Calculated properties

We ran rev-vdW-DF2 on the band of the rock of CH3 bonded to N (the lower in wavenumber of 2 such; 4 modes per cell) at the reacting site after the step O-H* + Hf(NEtMe)4 → O-Hf(NEtMe)3* + HNEtMe on amorphous SiO2 with 4.1 OH/nm² (1.5 nm² surface cell) (remark: not checked against measurements; one small patch, and a learned potential made the glass; the product may have lower forms) and found that its infrared intensity per cell for polarization perpendicular to the surface is 35 km/mol. We ran DFT-PBEsol on the band of the Ge-Si stretch of Si bonded to three Cl and Ge (mixed with the skeletal bend at Si bonded to three Cl and Ge; symmetric Si-Cl stretch of Cl bonded to Si; one mode per cell) at the reacting site after the step SiCl2(g) + Cl* → SiCl3* (at a surface Ge atom next to Ge) on Si(001)-2x1 with a chemisorbed Cl layer (2.4 nm² surface cell) (remark: not checked against measurements; the product may have lower forms) and found that its infrared intensity per cell for polarization perpendicular to the surface is 0.4 km/mol.